Simulation summary

We ran PBEsol on tetragonal CsRbBa₂AsSb [P4mm, tetragonal] and found that its ΔH_mix relative to Cs₂Ba₂AsSb (P4mm) and Rb₂Ba₂AsSb (P4mm) is 0.742 meV per atom.